Calculated properties

In$_2$Hf$_3$N$_4$ (space group P-3m1, No. 164); GGA-PBEsol; formation enthalpy -0.61 eV per atom
Hf6Co4Cu5Au (space group Amm2); OFR2; computed energy gap 0.00 eV
LaY$_2$Co$_2$B$_2$P$_3$ (space group I4/mmm, No. 139); GGA-PBEsol; density 5.505 g/cm3; mean distance to the closest neighbouring atom 2.296 Å; unit-cell edge length a 3.894 Å; unit-cell parameter c 21.84 Å; first-shell ⟨d⟩ at the P site 2.632 Å
Mg$_2$Hg$_3$SeTe$_4$ (space group Immm, No. 71); PET-OMat-S (machine-learned potential) (remark: without LO-TO splitting); highest-frequency Γ mode without LO–TO splitting 203 cm-1